Calculated properties

the NaGaO₂ (110) surface in I-42d, #122 (7.3-Å-thick slab) was studied in DFT-HSE06, where its mean distance to the nearest neighbour equals 1.904 Å, its distance between the film's outermost nuclei equals 5.981 Å and its shortest distance between two atoms equals 1.725 Å.